First-principles data

When the intermediate state in Si-O bond cleavage by HF(aq) in SiO2 modeled as the cluster SiF3-OSiH3 (no further explicit waters, etchant at 1 mol/L, associative path; at this point: adduct) is calculated with ωB97M-V/SMD//B3LYP-D4, the Si-O Wiberg bond order (bond to the leaving group) is 0.37, the intrinsic atomic orbital charge on the central Si is 2.11 e and the intrinsic atomic orbital charge on the leaving O is -0.81 e.

We ran HSE06 hybrid DFT on a regular Si-Si bond with added H and F near the interface of SiO2 on Si0.75Ge0.25(001) strained to Si (in the Si0.75Ge0.25, 1.6 Å away from interface 1) (remark: one site in one model; not checked against measurements) and found that its binding energy (positive if bound) relative to a free H atom and a free F atom (charge +1 before and after) is 7.32 eV.

We ran r2SCAN+rVV10 on the band of the umbrella of CH3 bonded to Ru and Si (2 modes per cell) at the reacting site after the step SiHMe3 → SiMe3* + H* on adsorbate-free Ru(0001) (1.0 nm² supercell) (remark: such values missed their lab check in r2SCAN+rVV10; the product may have lower forms) and found that its harmonic wavenumber (intensity-weighted mean) is 1304 cm-1 and its harmonic wavenumber with D in place of H is 991 cm-1.

When Rh(100) slab with adsorbed atomic C is calculated with r2SCAN+rVV10//rev-vdW-DF2 (remark: the same calculation in rev-vdW-DF2 missed its lab check), the formation energy (against CH4(g) and H2(g)) is 0.63 eV.

When an F atom (bonded to 2 La of the surface) of reacted F2 (split into 2 × F (on La)) on bare hexagonal La2O3(0001) (coverage 0.83 per nm²) is calculated with HSE06 ΔSCF on r2SCAN+rVV10 geometries (remark: its lab check passed, but had no case like this; other products may be lower; a little less sure, as it converged slowly), the core-level F 1s binding energy (from the vacuum level of the adsorbate-free surface, calibrated to one measured line) is 688.18 eV.

We ran HSE06+D3(BJ) on a near-interface W vacancy in the amorphous HfO2/monolayer WSe2 stack (in monolayer WSe2, 3.2 Å from interface 1, coordinated by 6 Se) (remark: one site in one model; the carrier is trapped on other atoms nearby; this method missed its lab check) and found that its transition level above valence band of monolayer WSe2 (-1/-2) is 0.82 eV, its transition level below conduction band of monolayer WSe2 (-1/-2) is 0.92 eV, its transition level above valence band of amorphous HfO2 (-1/-2) is 3.18 eV and its transition level below conduction band of amorphous HfO2 (-1/-2) is 2.38 eV.

When nitrogen-site nickel in Nb4N3 (I4/mmm) (lowest-energy inequivalent site) is calculated with PBEsol on r2SCAN geometries (remark: not checked against measurements), the solution energy (against bulk Ni and N2) is 5.04 eV.

We ran HSE06 on r2SCAN geometries on an O atom (bonded to 3 Ga; 3.02 Å from the defect) at an O vacancy (charge 0; the missing O was bonded to 3 Ga; nearest metals Ga at 1.4 Å, Ga at 1.6 Å, Ga at 2.8 Å, Ga at 3.2 Å and Ga at 3.4 Å) in amorphous In-Ga oxide (In:Ga = 1:5) (remark: such values missed their lab check; a learned potential made the glass) and found that its quadrupole coupling C_Q of ¹⁷O is 5.07 MHz.

We ran r2SCAN-D4/SMD//B3LYP-D4 on InCl2(H2O)–PH2 + H2O (aqueous In–P cleavage, InP cluster model) (hydrolysis pathway, in pure water, 3 extra water molecules treated explicitly) (remark: this method missed its lab check; includes the metal's uptake of water; the metal may hold too few waters) and found that its Gibbs energy of the product complex relative to the separated reactants (25 °C) is 23.4 kJ/mol.

When N-doped amorphous Ga-Zn-O (one N_O, Ga:Zn = 1:1) is calculated with HSE06 hybrid DFT (remark: a learned potential made the glass; not checked against measurements, and a related check on crystals missed), the standard deviation over sites of the transition level (+1/-1) is 0.30 eV and the standard deviation over sites of the transition level above valence band (+1/-1) is 0.27 eV.

We ran r2SCAN meta-GGA on beryllium-doped HfO2 in the polar Pca2_1 phase, Be on 3.12% of cation sites with compensating V_O on 1.56% of O sites (film orientation (001), biaxial strain 0%, one Hf31BeO63 SQS, switching path: uniform, polar ↔ spacer layer swap) (remark: not checked against measurements) and found that its switching barrier is 46.7 meV per formula unit, its energy of the reversed state relative to the start, with the dopants left in place is -1.2 meV per formula unit and its spontaneous polarization (half the charge switched along c) is 45.4 μC/cm².

When Al(C2H5)2I adsorbed on Al/Cu-terminated θ-CuAl2(101) is calculated with RPBE//rev-vdW-DF2 (remark: the same calculation in rev-vdW-DF2 missed its lab check on binding energies; a bond is so stretched that an adsorbate may be little more than its pieces), the harmonic free energy of adsorption at 10 Pa (200 °C) is 0.73 eV, the harmonic free energy of adsorption at 10 Pa (300 °C) is 0.98 eV and the harmonic free energy of adsorption at 10 Pa (400 °C) is 1.24 eV.